Computed values

When PtNi (R-3m) (+0.5% biaxial strain in the (11-20) plane) is calculated with PBEsol (remark: without LO-TO splitting), the top zone-centre optical mode is 255 cm⁻¹.

We ran LDA on TaCu (P4/nmm) (remark: without LO-TO splitting) and found that its top zone-centre optical mode is 207 cm⁻¹.